the reaction (Cp)* → CHCHCHCHCH* on Ru(10-11) | r2SCAN+rVV10//rev-vdW-DF2 (remark: not checked against measurements) | ΔE of reaction with adsorbates at infinite separation -0.18 eV